Computed values

crystal  space group  case  functional  remark  result
H3PO4-aided reaction of Si(NHSiH3)(NH2)2-NHSiH3 (SiN cluster model) with liquid water to break the Si-N bond  -  with 3 extra explicit water molecules and 1 M etchant, via an associative route  LC-ωPBE-D3(BJ)/SMD//B3LYP-D4  this method missed its lab check; probably overstates the barrier, as another protonated group would leave first; ωB97M-V's Si-N barriers are far below those from measured etch rates  Gibbs free energy barrier at 25 °C (largest rise from the reactants or any preceding minimum) 36.9 kJ/mol; log₁₀(k_TST/s⁻¹) per bond (25 °C, [etchant] = 1 M) 6.3
ordered Hf0.5Zr0.5O2  Pc, No. 7  diffusion of interstitial Fe, an ordered alloy, path: the lowest for long-range travel along one line, charge +3  PBEsol  a change of spin could lower the barrier; a rival form or path lies close; the supercell may bias an open shell's anisotropy; not checked against measurements  lowest principal component of the activation elastic dipole tensor, transition state minus the orientation average of the ground state (positive if the crystal expands) -18.7 eV; intermediate principal value of the saddle-point elastic dipole tensor relative to the orientation-averaged ground state (positive = expansive) -6.7 eV; largest principal value of the saddle-point elastic dipole tensor relative to the orientationally averaged ground-state dipole tensor (positive for lattice expansion) 13.6 eV
gas-phase dissociation GaMe(OEt) → GaMe + OEt  -  -  CCSD(T)//ωB97X-D3(BJ)  not checked against measurements; a structure keeps a stray imaginary mode  BDE at 0 K 2.34 eV
Si(111) with a full top-site Cl termination (one Cl per top Si atom) after adsorbing 5.2 Cl per nm²  -  removal of one surface atom as SiCl2(g), surface area of 1.15 nm² per cell  HSE06//r2SCAN+rVV10  not checked against measurements; a rebuilt layer, which a real surface needn't reach; an upper bound  lowest removal energy found among the sites, with any ligands supplied by the surface 2.58 eV
gaseous CaI2  -  name: calcium diiodide  binary-encounter-Bethe (BEB) theory on Hartree-Fock orbitals with an ωB97M-V threshold  not checked against measurements  electron-impact ionisation rate coefficient for Maxwellian electrons at kT = 2 eV 1.2e-15 m³/s; electron-impact ionisation rate coefficient for Maxwellian electrons at kT = 3 eV 7.8e-15 m³/s; electron-impact ionisation rate coefficient for Maxwellian electrons at kT = 5 eV 3.9e-14 m³/s; electron-impact ionisation rate coefficient for Maxwellian electrons at kT = 10 eV 1.5e-13 m³/s
ordered In0.125Al0.875N  Cm, No. 8  La-for-In substitution (LaIn), ordered alloy  r2SCAN with HSE06 band edges + a polaron self-interaction correction  -  ZPL energy for electron capture by the +1 charge state 3.48 eV; dFC (electron capture, initial charge state +1) 0.66 eV; average vibrational quantum for electron capture by a centre of charge +1 69 meV; Huang–Rhys factor (lower bound) for electron capture in the +1 charge state 9.5; classical barrier height Eb for radiationless electron capture at defect charge +1 3.03 eV; spectral width of the emission at T = 300 K (e⁻ capture, initial q = +1) 0.54 eV
nitrogen substituting for oxygen in amorphous InGaZnO4 generated with a cooling rate of 3 K/ps  -  O site, originally CN = 3 with r(O–Ga) = 1.89, 1.89, 1.92 Å, EC − EF = 0, w.r.t. ½N2 and ½O2  HSE06 (relaxed in HSE06)  a learned potential made the glass; not checked against measurements, and a related check on crystals missed; one site in one model  energy of formation for charge state -1 3.46 eV
aqueous [Co(H3SiO4)2(H2O)4] complex  -  octahedral, quartet, ligand bound by 2 O, protonated at O ×6; ligand, in any protonation state: silicate  ωB97M-V/SMD//B3LYP-D4 with 12 explicit outer waters  -  net IAO charge on the outer-sphere waters 0.15 e
amorphous InGaZnO_x (In/Ga/Zn molar ratio 5/1/3)  -  O atom (neighbours Zn at 1.99 Å (which has 4 O), In at 2.13 Å (5 O), In at 2.15 Å (5 O), In at 2.19 Å (5 O); 2.43 Å from the defect) at an O vacancy holding one H (charge +1; as H on metal; the missing O was bonded to 3 In and 1 Zn; nearest metals In at 2.0 Å, In at 2.4 Å, In at 2.5 Å, Zn at 2.9 Å and In at 3.4 Å)  LAK on r2SCAN geometries  such values missed their lab check; a learned potential made the glass; the structure isn't a minimum in HSE06; the sign means little, as η is near 1  ¹⁷O quadrupole coupling constant (C_Q) 1.46 MHz; EFG tensor asymmetry 0.76
electron-induced heterolytic cleavage WF5(NCO) → WF4(NCO)⁺ + F⁻ in the gas phase  -  -  r2SCAN-D4//ωB97X-D3(BJ)  not checked against measurements  thermodynamic threshold energy at 0 K 10.01 eV
restructured, fluorinated β-Ga2O3(010) surface bearing terminal and bridging fluorine, after uptake of 0.7 HF molecules per nm²  -  surface area of 1.37 nm² per cell  r2SCAN+rVV10  a rebuilt layer, which a real surface needn't reach  HOMO level of the slab's upper half relative to vacuum -9.47 eV; conduction band minimum of the slab's upper half relative to vacuum -6.04 eV
rock salt tin arsenide  -  at the r2SCAN equilibrium geometry  LAK + Boltzmann transport with a constant mean free path  the same calculation in r2SCAN missed its lab check  ordinary RH (295 K, B → 0) -2.62 ×10⁻¹⁰ m³/C
amorphous In-Ga-Zn oxide (In:Ga:Zn = 3:2:1)  -  O atom (bonded to 2 In, 1 Ga and 1 Zn; 3.28 Å from the defect) at an O vacancy (charge +2; the missing O was bonded to 2 In and 2 Ga; nearest metals In at 2.2 Å, Ga at 2.2 Å, Ga at 2.3 Å, In at 2.4 Å and In at 3.0 Å)  HSE06 on r2SCAN geometries  such values missed their lab check; a learned potential made the glass; includes a lasting rearrangement of the glass; the sign means little, as η is near 1  ¹⁷O quadrupole coupling constant (C_Q) 2.37 MHz
β-silicon nitride  P63/m, No. 176  Pd-for-Si substitution (PdSi), total spin moment of 2 μB in the -2 charge state and 1 μB in the -3 charge state  HISS  this method missed its lab check  transition level ε(2−/3−) measured from the VBM 4.75 eV; transition level ε(2−/3−) measured down from the CBM 1.88 eV
CH3C/Ru(10-11)  -  in-plane cell area 0.93 nm²  rev-vdW-DF2  -  WF at 5.4 per nm² 3.99 eV; Δq_Bader per adsorbate (mean, negative for electron gain) at 5.4 nm⁻² -0.51 e; WF at 6.5 per nm² 3.89 eV; Δq_Bader per adsorbate (mean, negative for electron gain) at 6.5 nm⁻² -0.49 e; WF at 7.6 per nm² 3.81 eV; Δq_Bader per adsorbate (mean, negative for electron gain) at 7.6 nm⁻² -0.48 e
cleavage of the MoI–Cl bond in gas-phase MoClI  -  -  ωB97M-V//ωB97X-D3(BJ)  not checked against measurements  BDE at 0 K 3.84 eV